Simulation summary

Formula; Space group; Case; Theory; Remark; Result
amorphous In-Ga oxide (In:Ga = 1:2); -; "O atom (neighbours Ga at 1.86 Å (which has 5 O), In at 2.04 Å (5 O), In at 2.14 Å (6 O); H at 2.26 Å; 2.26 Å from the defect) at interstitial H (charge -1; as H on metal; nearest metals Ga at 1.5 Å, Ga at 2.1 Å, In at 2.8 Å, Ga at 2.8 Å and In at 2.9 Å)"; r2SCAN meta-GGA; "such values missed their lab check; a learned potential made the glass; usually not the lowest form at this charge"; "electric quadrupole coupling constant C_Q of the O-17 nucleus 5.92 MHz; EFG asymmetry parameter η 0.49"
nickel monoaluminide (NiAl); Pm-3m, no. 221; freestanding 1.29 nm (100) film, 9 atomic layers thick, Al-terminated top and bottom, top side covered with 6.1 ordered N adatoms per nm², current in the [011] direction at 300 K; PBEsol on rescaled r2SCAN geometries; not checked against measurements; "conductance per unit width in the ballistic limit (Fermi energy shifted by -0.2 eV) 14.4 G₀/nm; conductance per unit width in the ballistic limit (Fermi energy shifted by -0.1 eV) 14.0 G₀/nm; conductance per unit width in the ballistic limit (Fermi energy shifted by +0.1 eV) 14.5 G₀/nm; conductance per unit width in the ballistic limit (Fermi energy shifted by +0.2 eV) 15.3 G₀/nm"
gaseous Re(CO)4; -; -; PBE0-D3(BJ); -; "dipole moment of the molecule, μ 2.75 D; HOMO energy level -5.78 eV; computed HOMO–LUMO gap 2.11 eV; vibrational zero-point energy 87.5 kJ/mol; standard entropy S° at 298 K 411 J/(mol K); wavenumber of the strongest IR-active mode in the harmonic approximation 2074 cm^-1"
gas-phase reaction Si(CH3)3(N(C(CH3)(NCH3))(CH3)) → Si(CH3)(N(C(CH3)(NCH3))(CH3)) + C2H6; -; -; r2SCAN+rVV10//PBE0-D3(BJ); not checked against measurements; ΔH_298K of reaction 167.0 kJ/mol